DFT results

ZrTiSn2S8, sheet, +1.5% biaxial strain in its plane
functional: LDA
E_vac − E_VBM: 6.7 eV

tetragonal PbTiO3, +2% biaxial strain in the (001) plane, other dimensions held
functional: GGA-PBEsol
low-frequency dielectric constant: 113
lab value: unstrained PbTiO3 (perovskite, P4mm): static permittivity = 200 (approximate value)